Simulation summary

Task: estimate the r²SCAN result for an O atom (bonded to 1 In and 3 Zn; 2.66 Å from the defect) at an O vacancy holding one H (charge +1; as H on metal; the missing O was bonded to 1 In and 3 Zn; nearest metals Zn at 1.9 Å, Zn at 2.0 Å, In at 2.0 Å, Zn at 2.8 Å and Zn at 3.3 Å) in InGaZnO4 in the amorphous state (remark: not checked against measurements; a learned potential made the glass; includes a lasting rearrangement of the glass; without the cell's charged background, about 0.2 eV higher per unit of positive charge; with the core hole its sign may differ).
Answer: initial-state O 1s core-level binding energy shift relative to the O average in the defect-free film -0.07 eV and initial-state oxygen 1s core-electron binding energy minus that of the same atom without the defect 0.17 eV

Q: What does r²SCAN give for an O atom (bonded to 3 In; 3.06 Å from the defect) at interstitial H (charge -1; as a hydroxyl; nearest metals In at 2.6 Å, In at 2.6 Å, In at 3.2 Å, Ga at 3.2 Å and In at 3.3 Å) in a-InGaO (In:Ga = 3:1) (remark: not checked against measurements; a learned potential made the glass; it may ionize in a larger cell; metals trap two of the electrons, and in HSE06 such forms are almost never as stable as charge +1; without the cell's charged background, about 0.2 eV higher per unit of positive charge; with the core hole its sign may differ)?
A: The initial-state O 1s core-level binding energy shift relative to the O average in the defect-free film is -0.49 eV and the initial-state oxygen 1s core-electron binding energy minus that of the same atom without the defect is -0.07 eV.

Q: What does r²SCAN give for an O atom (bonded to 1 In and 2 Ga; 2.10 Å from the defect) at an O vacancy holding two H (charge +2; as one H on metal and a hydroxyl; the missing O was bonded to 3 In; nearest metals In at 2.1 Å, In at 2.5 Å, Zn at 2.8 Å, In at 2.9 Å and Zn at 3.4 Å) in amorphous In-Ga-Zn-O (In:Ga:Zn = 4:2:3) (remark: not checked against measurements; a learned potential made the glass; without the cell's charged background, about 0.2 eV higher per unit of positive charge; with the core hole its sign may differ)?
A: The initial-state O 1s core-level binding energy shift relative to the O average in the defect-free film is 0.11 eV and the initial-state oxygen 1s core-electron binding energy minus that of the same atom without the defect is 0.11 eV.

Q: What does r²SCAN give for an O atom (bonded to 2 In, 1 Ga and 1 Zn; 3.72 Å from the defect) at an O vacancy holding two H (charge +2; as one H on metal and a hydroxyl; the missing O was bonded to 2 In, 1 Ga and 1 Zn; nearest metals Ga at 1.8 Å, In at 2.2 Å, Zn at 2.5 Å, In at 2.5 Å and In at 3.6 Å) in amorphous In-Ga-Zn-O (In:Ga:Zn = 2:3:1) (remark: not checked against measurements; a learned potential made the glass; without the cell's charged background, about 0.2 eV higher per unit of positive charge; with the core hole its sign may differ)?
A: The initial-state O 1s core-level binding energy shift relative to the O average in the defect-free film is 0.37 eV and the initial-state oxygen 1s core-electron binding energy minus that of the same atom without the defect is 0.03 eV.